When monoclinic Co₂SeS (space group P2) is calculated with r2SCAN+rVV10, the stiffness coefficient c11 is 94.8 GPa, the stiffness coefficient c12 is 13.1 GPa, the stiffness coefficient c13 is 12.1 GPa, the stiffness coefficient c22 is 34.1 GPa, the stiffness coefficient c23 is 9.4 GPa and the stiffness coefficient c33 is 68.2 GPa.
We ran r2SCAN+rVV10 on triclinic C₁₂H₃₃F₁₂N₆NaO₁₂Si₂ (space group P-1) and found that its stiffness coefficient c24 is -6.0 GPa, its stiffness coefficient c25 is 0.4 GPa, its stiffness coefficient c26 is 5.8 GPa, its stiffness coefficient c34 is 3.4 GPa, its stiffness coefficient c35 is 0.5 GPa and its stiffness coefficient c36 is 3.1 GPa.